WC run on PtTe (P6_3/mmc) finished: density of states within about 0.2 eV of the Fermi level = 0.561 states/eV per atom, mean Fermi velocity = 6.675 10⁵ m/s
BEEF-vdW run on Mn3Ga (Pmm2), pressure: 4 GPa finished: net magnetic moment = 2.25 μB per atom [experiment: Mn3Ga (D022, I4/mmm) at ambient pressure: saturation moment per atom = 0.26 μB]